Compound; Case; Functional; Remark; Result
α-cristobalite SiO2(101) with 4.9 single silanols per nm²; "reaction Sn-O-H* + SiH3(NiPr2) → Sn-O-SiH3* + HNiPr2 (next cycle's ligand exchange; following O-H* + SnCl4 → O-SnCl3* + HCl and then O-SnCl3* + H2O → O-SnCl2(OH)* + HCl and then O-SnCl2(OH)* + H2O → O-SnCl(OH)2* + HCl and then O-SnCl(OH)2* + H2O → O-Sn(OH)3* + HCl; the grafted Sn is bonded to one O and one OH of the surface), 1.63 nm² cell"; HSE06-D3(BJ)//r²SCAN+rVV10; "not checked against measurements; other bonds change too; the starting surface has a lower form"; "reaction energy with reactants and products at infinite separation -1.10 eV; reaction energy from isolated reactants to adsorbed products (before desorption) -1.96 eV; desorption energy of the gaseous byproduct 0.86 eV"
cyclo[CH2CHCHCHCHCHCHCH]_ad + O_ad → cyclo[CCHCH2CHCHCHCHCH]_ad + OH_ad on the (100) surface of Rh; -; optB88-vdW//rev-vdW-DF2; not checked against measurements; reaction energy E_rxn, non-interacting separate adsorbates 0.27 eV
CH3CH2OH* → CH3CHOH* + H* on Ir(111) precovered with 7.8 CO/nm²; slab area 1.03 × 10⁻¹⁴ cm² per cell; optB88-vdW//rev-vdW-DF2; "not checked against measurements; the layer rearranges into a higher form than its reference, and a lower one may exist"; reaction energy E_rxn, non-interacting separate adsorbates 0.26 eV
elementary step H2* + I* -> HI* + H* on the Si-terminated HfSi(210) surface (axes b < c < a); -; rev-vdW-DF2; not checked against measurements; reaction energy E_rxn, non-interacting separate adsorbates 1.22 eV
surface reaction RuCl* → Ru* + Cl* on the Al/Ru-terminated RuAl(110) surface; -; RPBE//rev-vdW-DF2; this method puts whole depositions too far uphill; reaction energy E_rxn, non-interacting separate adsorbates 0.52 eV
the reaction SiH3CH3* → SiH2CH3* + H* on Ni/Si-terminated NiSi(111) precovered with 1.9 acac per nm²; 1.54 nm² cell, acac: acetylacetonate; r²SCAN+rVV10//rev-vdW-DF2; not checked against measurements; reaction energy E_rxn, non-interacting separate adsorbates -1.23 eV
AlClI2* → AlClI* + I* on θ-CuAl2(101) (Al/Cu-terminated); -; optB88-vdW//rev-vdW-DF2; this method puts whole depositions too far uphill; reaction energy E_rxn, non-interacting separate adsorbates -0.09 eV
reaction ZrI4(a) + H(a) → ZrI3(a) + HI(a) on Al-terminated (110) D0₂₃-ZrAl3; -; RPBE//rev-vdW-DF2; this method puts whole depositions too far uphill; reaction energy E_rxn, non-interacting separate adsorbates 1.67 eV
bond scission of adsorbed CH2CH2NCH2 that gives C2H4* and CH2N* on the Al-terminated (10-11) surface of Ni2Al3; -; rev-vdW-DF2; not checked against measurements; reaction energy E_rxn, non-interacting separate adsorbates -0.80 eV